First-principles data

* ordered InTe0.25Se0.5S0.25 (P3m1): SevenNet-l3i5+D3(BJ) (machine-learned potential) wavenumber of the lowest-lying optical phonon at the Brillouin zone centre (negative if imaginary) 17.08 cm-1
* AlSe (C2/m): optB88-vdW wavenumber of the lowest-lying optical phonon at the Brillouin zone centre (negative if imaginary) 112.2 cm-1
* HfSiN2O (Cc): DFT-PBEsol wavenumber of the lowest-lying optical phonon at the Brillouin zone centre (negative if imaginary) 108.8 cm-1
* Li6PBi (P-6m2), +1.5% (0001) biaxial strain: DFT-PBEsol wavenumber of the lowest-lying optical phonon at the Brillouin zone centre (negative if imaginary) 77.23 cm-1
* cubic TiSrO3 (Pm-3m), -4.5% (001) biaxial strain: DFT-PBE wavenumber of the lowest-lying optical phonon at the Brillouin zone centre (negative if imaginary) -253.6 cm-1, mean high-frequency relative permittivity 6.202 [experiment: unstrained TiSrO3 (perovskite, Pm-3m): electronic permittivity = 5.2]
* cubic BaF2 (Fm-3m): DFT-PBE wavenumber of the lowest-lying optical phonon at the Brillouin zone centre (negative if imaginary) 170.1 cm-1, mean high-frequency relative permittivity 2.317, polarization-averaged long-wavelength refractive index 1.522, double refraction (ne − no) 0.000 [experiment: electronic permittivity = 2.15, refractive index = 1.475 (at 589 nm, 298 K)]
* ZnMgGeSb2 (P-6m2): PET-MAD-S 1.6 (machine-learned potential) wavenumber of the lowest-lying optical phonon at the Brillouin zone centre (negative if imaginary) 16.22 cm-1
* ordered Mo0.5W0.5O3 (P4/mmm), +0.5% (001) biaxial strain: PET-OMat-S (machine-learned potential) wavenumber of the lowest-lying optical phonon at the Brillouin zone centre (negative if imaginary) -258.0 cm-1
* SrZn2PAs (P3m1): MACE-MPA-0 (machine-learned potential) wavenumber of the lowest-lying optical phonon at the Brillouin zone centre (negative if imaginary) 73.18 cm-1
* CoMnLu (Imma): SevenNet-0 (machine-learned potential) (remark: not the ground state) wavenumber of the lowest-lying optical phonon at the Brillouin zone centre (negative if imaginary) -27.09 cm-1
* sphalerite (ZnS), +2% (111) biaxial strain: PET-OMAD-S+D3(BJ) (machine-learned potential) wavenumber of the lowest-lying optical phonon at the Brillouin zone centre (negative if imaginary) 277.1 cm-1
* Al2NP (P-4m2): MACE-MPA-0 (machine-learned potential) wavenumber of the lowest-lying optical phonon at the Brillouin zone centre (negative if imaginary) 204.0 cm-1
* CoCu (P63/mmc): MEAM (force field) wavenumber of the lowest-lying optical phonon at the Brillouin zone centre (negative if imaginary) 87.46 cm-1
* antifluorite Li2S (Fm-3m): DFT-PBEsol wavenumber of the lowest-lying optical phonon at the Brillouin zone centre (negative if imaginary) 338.0 cm-1, mean high-frequency relative permittivity 3.976, polarization-averaged long-wavelength refractive index 1.994, double refraction (ne − no) 0.000
* α-GaN, -0.75% (0001) biaxial strain: DFT-PBE wavenumber of the lowest-lying optical phonon at the Brillouin zone centre (negative if imaginary) 135.5 cm-1, mean high-frequency relative permittivity 5.957, polarization-averaged long-wavelength refractive index 2.441 [experiment: unstrained GaN (P63mc): electronic permittivity = 5.3; unstrained GaN (hexagonal, P63mc): refractive index = 2.33 (at 1240 nm, at 1 eV)]
* zinc-blende HgSe (F-43m), ε_biax = +2.4% in the (111) plane, all other strains zero: PET-MAD-S 1.6 (machine-learned potential) wavenumber of the lowest-lying optical phonon at the Brillouin zone centre (negative if imaginary) 95.39 cm-1
* Cu2Co (Fm-3m): PET-OMat-S (machine-learned potential) wavenumber of the lowest-lying optical phonon at the Brillouin zone centre (negative if imaginary) 169.1 cm-1
* L11 NiCu (R-3m): DFT-PBEsol wavenumber of the lowest-lying optical phonon at the Brillouin zone centre (negative if imaginary) 138.1 cm-1
* ordered Cd0.5Zn0.5Te (R3m), +2% (0001) biaxial strain: DFT (LDA) wavenumber of the lowest-lying optical phonon at the Brillouin zone centre (negative if imaginary) 35.56 cm-1
* ScAlO3 (R3c): RPBE wavenumber of the lowest-lying optical phonon at the Brillouin zone centre (negative if imaginary) 220.4 cm-1
* wurtzite InP (P63mc): DFT-PBE wavenumber of the lowest-lying optical phonon at the Brillouin zone centre (negative if imaginary) 52.79 cm-1
* ZrSi2O6 (C2/c): rigid-ion Morse (force field) wavenumber of the lowest-lying optical phonon at the Brillouin zone centre (negative if imaginary) 139.3 cm-1
* Pb4AuPd3Li4 (C222): SevenNet-0 (machine-learned potential) wavenumber of the lowest-lying optical phonon at the Brillouin zone centre (negative if imaginary) 17.56 cm-1
* Bi2Sn2Ba (P-3m1): PET-OMat-S (machine-learned potential) wavenumber of the lowest-lying optical phonon at the Brillouin zone centre (negative if imaginary) 28.32 cm-1
* Zr2Hf2C3N (R3m): MACE-MPA-0 (machine-learned potential) wavenumber of the lowest-lying optical phonon at the Brillouin zone centre (negative if imaginary) 92.73 cm-1
* AlAgO2 (R-3m): DFT-PBEsol wavenumber of the lowest-lying optical phonon at the Brillouin zone centre (negative if imaginary) -68.32 cm-1
* GaInS3 (R3c): DFT (r2SCAN) wavenumber of the lowest-lying optical phonon at the Brillouin zone centre (negative if imaginary) 62.73 cm-1
* WTeO6 (Pmma): MACE-MPA-0 (machine-learned potential) wavenumber of the lowest-lying optical phonon at the Brillouin zone centre (negative if imaginary) -130.3 cm-1
* Al3P2As (P3m1): DFT (r2SCAN) wavenumber of the lowest-lying optical phonon at the Brillouin zone centre (negative if imaginary) 83.88 cm-1, mean high-frequency relative permittivity 7.602, polarization-averaged long-wavelength refractive index 2.757, double refraction (ne − no) 0.001
* ordered AlSe0.75S0.25 (P3m1): PBE+D3(BJ) wavenumber of the lowest-lying optical phonon at the Brillouin zone centre (negative if imaginary) 22.28 cm-1
* W4Se7Te (P3m1), -2.4% biaxial strain in the (0001) plane: PBE+D3(BJ) wavenumber of the lowest-lying optical phonon at the Brillouin zone centre (negative if imaginary) 18.71 cm-1
* BN, 2D sheet, strained +2% along both in-plane axes: PET-OMat-S (machine-learned potential) wavenumber of the lowest-lying optical phonon at the Brillouin zone centre (negative if imaginary) 792.0 cm-1